The reaction Al(CH3)3(g) → Al(CH3)2* + CH3* (dissociative adsorption; Al(CH3)2 goes to the Ga atom and CH3 to the As atom) at two top atoms that face each other across a trough (bare Ga and bare As) on clean GaAs(110) surface (1.35 nm² supercell) was studied in rev-vdW-DF2//r²SCAN+rVV10 (remark: not checked against measurements), where its binding energy before reaction (negative if bound) equals -0.94 eV and its overall reaction energy, from the separated reactants to the product equals 0.09 eV.

Within DFT-r2SCAN, a Ga atom (neighbours O at 1.81, 1.86, 1.94 and 2.18 Å; H at 1.68 Å; nearest metal Ga at 2.95 Å; 1.68 Å from the defect) at an O vacancy holding two H (charge +2; as one H on metal and a hydroxyl; the missing O was bonded to 3 Ga; nearest metals Ga at 1.9 Å, Ga at 2.0 Å, Ga at 2.1 Å, Zn at 3.0 Å and Ga at 3.1 Å) in amorphous Ga-Zn oxide (Ga:Zn = 5:1) (remark: not checked against measurements; a learned potential made the glass; without the cell's charged background, about 0.2 eV higher per unit of positive charge; with the core hole its sign may differ) is found to have an initial-state ΔBE(Ga 1s) vs. the Ga mean in the defect-free film of 0.46 eV and an initial-state chemical shift of the Ga 1s XPS binding energy from the same atom's defect-free value of 0.70 eV.

Within HSE06 on r²SCAN geometries, a Ga atom (bonded to 5 O; 3.86 Å from the defect) at interstitial H (charge -1; as H on metal; nearest metals Zn at 1.6 Å, In at 2.4 Å, Ga at 2.9 Å, In at 3.0 Å and In at 3.0 Å) in In-Ga-Zn oxide (amorphous, 4:1:1 metal atomic ratio) (remark: such values missed their lab check; a learned potential made the glass; usually not the lowest form at this charge) is found to have a C_Q(⁷¹Ga) of 16.7 MHz.

CNH2 on Al-terminated NiAl(100) was studied in optB88-vdW//rev-vdW-DF2 (remark: the same calculation in rev-vdW-DF2 missed its lab check), where its reaction energy to form it from the gases CH4, NH3 and H2 equals 1.32 eV.

Within r²SCAN ΔSCF on HSE06 geometries, an O atom (bonded to 2 Si at 1.61 to 1.64 Å with an angle of 147°; 2.4 Å from the defect's centre; 0.6 Å into the amorphous Si4O5N2 from the interface) at a regular Si-Si bond with added F (charge 0; spin moment 1 μB; 0.9 Å into the Si from the interface) in a stack of Si4O5N2 on Si(001) (remark: atoms' shifts narrowly missed their lab check; one small model of the interface; the mean of any spin-split line; a bond of the stack has broken) is found to have an O 1s core-level shift with respect to the mean binding energy in the interior of a-Si4O5N2 without the defect of -0.83 eV.

Within r²SCAN+rVV10, a wurtzite GaN (0001) slab model (space group P63mc, 6 cation layers, no substrate) (2×2 periodicity, ion pairs adsorbed at 1 per 35 Å², OH⁻ on the positive side and H⁺ on the negative side) (remark: not checked against measurements; without spin, though a triplet is lower in r2SCAN+rVV10; it may have no barrier to the lower form; only metastable) is found to have a mean M–(μ_4-N) bond distance on the face with positive bound charge of 1.97 Å, an average Bader charge of 4-fold coordinated N on the positive polar surface of -1.58 e, a mean bond distance to the cations for 2-coordinate OH on the positively polarised face of 2.05 Å and an average net Bader charge of 2-fold cation-coordinated OH at the positive polar surface of -0.71 e.

An ordered monolayer of the amine C10H6F17N (R-NH2 → RNH2*, R = 1H,1H,2H,2H-perfluorodecyl) on bare Ru(0001) substrate (molecular coverage 3.17 nm⁻², 2 per periodic cell) was studied in rev-vdW-DF2 (remark: not checked against measurements), where its per-molecule reaction energy ΔEr (from the uncoated surface and gaseous reactant, ΔEr < 0 favorable) equals -1.84 eV, its SAM formation energy per area vs the unfunctionalized surface and gas-phase precursor (favorable when negative) equals -5.9 eV/nm² and its work function Φ of the uncoated substrate equals 5.35 eV.

Within harmonic transition-state theory on r²SCAN+rVV10//rev-vdW-DF2, *SiI3CH3 → *SiI2CH3 + *I on Mo5Si3(110) (Si-terminated) (remark: the same calculation in rev-vdW-DF2 missed its lab check on barriers; DFT didn't follow the whole path) is found to have a log10(k1/s⁻¹), forward step, T = 200 °C of 10.5, a log10(k1/s⁻¹), forward step, T = 300 °C of 10.9, a log10(k1/s⁻¹), forward step, T = 400 °C of 11.2, a 300 °C reverse rate constant per site at unit coverages, log10(k/s⁻¹) of -4.0 and a log10 of the reaction probability per incident gas molecule at 300 °C of -0.1.